HgZnS2 in Cm, No. 8, biaxially strained by -1.5% in the (010) plane; PBE0@PBE; computed smallest direct gap: 2.244 eV